First-principles data

Cd4 S2 Te3 Zn1 in Cm / PET-OMat-S (machine-learned potential) / energy of formation -0.51 eV per atom